First-principles data

PBEsol on HSE06 geometries gives C(O)–Cuᵢ in corundum (Al₂O₃) (charge 0, spin 1/2, about C1 symmetry, nucleus: Al with 5 O at 1.84 to 2.12 Å, 1 C at 1.93 Å and 1 Cu at 2.21 Å, 2.21 Å from the atom with the most spin) (remark: the isotropic part lacks core polarization) an isotropic ²⁷Al HFCC of 15.3 MHz and a ²⁷Al dipolar hyperfine coupling b (A_∥ = a_iso + 2b) of 2.87 MHz.
DD-PBE0 on HSE06 geometries gives Hf(Al) in wurtzite AlN [P6₃mc] (charge -1, spin 1, about Cs symmetry, nucleus: Al with 4 N at 1.84 to 1.91 Å, 5.25 Å from the atom with the most spin) (remark: the ground state is unsure; the isotropic part lacks core polarization) an isotropic ²⁷Al HFCC of 33.0 MHz and a ²⁷Al dipolar hyperfine coupling b (A_∥ = a_iso + 2b) of 1.48 MHz.